Compound; Symmetry; Theory; E_f [eV per atom]; experiment
V2FeGe; Ama2, no. 40; DFT-r2SCAN; -0.2; -
Ca5In2Bi6; Pbam, no. 55; r2SCAN+rVV10; -0.8; -
A15 Mo3Si; Pm-3n; DFT-r2SCAN; -0.3; formation enthalpy -27.82 kcal/mol (298 K)
Ti4CuO2; P-3m1, no. 164; DFT-r2SCAN; -1.6; -
AlB2-type GdSi2; -; DFT-r2SCAN; -0.6; -
BaCu2Te2; Pnma, no. 62; HSEsol; -1.0; -
NaLuGeO4; Pnma; DFT-HSE06; -2.5; -
mu-Nb7Ni6; -; DFT-PBEsol; -0.2; -
Ba24RuV7O40; I-4m2, no. 119; r2SCAN+U; -2.9; -
SrAgO2; C2/m, no. 12; DFT-r2SCAN; -1.7; -
murchisite (Cr5S6); P-31c; DFT-r2SCAN; -1.0; -
LaCuGa3; I4mm, no. 107; DFT-r2SCAN; -0.6; -
ordered ZnSe0.5S0.5; P-4m2, no. 115; r2SCAN+rVV10; -0.9; -
BiCu3Se4; I-42m, no. 121; r2SCAN+rVV10; -0.2; -
Ba3MgTl; Cmcm, no. 63; r2SCAN+rVV10; -0.3; -
Cu7Cr8VO32; P-1; r2SCAN+U; -1.4; -